First-principles data

ZnGeO3 in C2/c, (001) surface by r2SCAN → ionization potential 6.65 eV
DyPaO4 (112) surface in P4_2/mmc by r2SCAN (remark: 4f levels left out) → ionization potential 6.56 eV
AgHgVO4 in Imma, (110) surface by r2SCAN → ionization potential 6.29 eV
CrZr3N6 (110) surface in Cmc2_1, no spin by r2SCAN → ionization potential 5.09 eV
YAl3C3 in P63/mmc, (10-10) surface by r2SCAN+rVV10 → ionization potential 3.94 eV
double perovskite Cs2NaBiBr6 (110) surface by r2SCAN+rVV10 → ionization potential 6.43 eV
KNiVS4 (001) surface in P4_2/mnm, no spin by r2SCAN+rVV10 → ionization potential 4.05 eV
As2Se2S (100) surface in C2/m by r2SCAN+D4 → ionization potential 5.38 eV
RuTe2 (100) surface in Pa-3 by r2SCAN+rVV10 → ionization potential 5.08 eV
Ta3O6N (010) surface in Cc by r2SCAN+rVV10 → ionization potential 6.22 eV
T2-MgAl2C2 (0001) surface by r2SCAN+rVV10 → ionization potential 4.05 eV
NaFeO2 in Pmmn, (100) surface by r2SCAN+U+rVV10 → ionization potential 4.40 eV